Calculations on a single Sb adatom on Hf(0001) with DFT-PBEsol yield a shortest distance to an Hf atom at the most stable adsorption site of 2.88 Å, a zad − z_top(clean) at the lowest-energy site of 2.25 Å, an adatom local spin magnetic moment, magnitude, by Hirshfeld analysis at the energetically most favourable site of 0.00 μB and a hcp−fcc hollow-site energy difference of -0.057 eV.